Calculated properties

1. ZrSi2 [Cmcm], Cd_Si, most stable of the symmetry-inequivalent sites: r²SCAN Cd Bader charge -0.22 e, atomic magnetic moment of cadmium 0 Bohr magnetons, relaxation volume 6.5 Å^3, minimum Cd-Si distance 2.67 Å, minimum Cd-Zr distance 2.92 Å
2. reaction of H3O⁺(aq) with the Y2O3 model cluster Y(OH)2(H2O)-OY(OH)2(H2O) that hydrolyzes the Y–O bond, hydrolysis reaction, 3 additional explicit waters, etchant concentration 1 mol/L: ωB97M-V/C-PCM//B3LYP-D4 (remark: this method missed its lab check; the change with temperature is unreliable; the metal has fewer neighbors than in many solids, so may react far more easily than its film; the metal may hold too few waters; ωB97M-V's barriers on metals are below measured ones; forms with a further bridge, which can be much lower, were left out) log10 of the Eyring rate constant per bond (s⁻¹) at 80 °C and 1 M etchant 2.9, log10 of the Eyring rate constant per bond (s⁻¹) at 160 °C and 1 M etchant 4.4
3. one H substituting for O in amorphous In-Si-Zn oxide (In:Si:Zn = 3:1:2), site mean: HSE06 (relaxed in HSE06) (remark: a learned potential made the glass; not checked against measurements; leaves out levels buried in the valence band, so may be too shallow; some of its traps are shallow in r2SCAN, and may ionise in a larger cell) occupied defect Kohn–Sham eigenvalue relative to the CBM, charge -1 -0.94 eV
4. monoclinic HfO2 [P21/c], Sc on Hf's site next to a vacancy of O, on the O site with 4 Hf neighbours at a mean 2.20 Å, net spin 0 μB at charge -1 and 1 μB at charge -2: HSE06 (remark: the pair isn't bound at some charges; such barriers missed their lab check, and real ones can be far lower) height of the crossing point above the initial-state minimum in the configuration coordinate diagram, electron capture at q = -1 0.12 eV
5. gaseous Sn(C2H5)2: ωB97X-D3(BJ) μ 0.60 D
6. W2C [P-31m], vacancy-mediated migration of Os, substituting for W, as a complex with a vacant W site: r²SCAN (remark: not checked against measurements; activation energies built on it missed their lab check) migration energy along [001] 2.93 eV, upper bound on the barrier to 3D long-range migration, E_m 3.15 eV, energy of the highest solute–vacancy exchange transition state above the lowest-energy solute–vacancy pair 2.57 eV
7. gaseous Rh(SiCl3)(cod), cod: 1,5-cyclooctadiene: ωB97X-D3(BJ) μ 4.87 D
8. Ta at the Σ7 (321)[-111] symmetric tilt grain boundary in fcc Cu, one solute atom per 0.96 nm²: PBEsol (remark: only its sign in r2SCAN was checked against measurements) solute-induced change in the work of separation per solute atom in the Rice-Wang model, solute staying where cleavage leaves it (negative = embrittling) 1.14 eV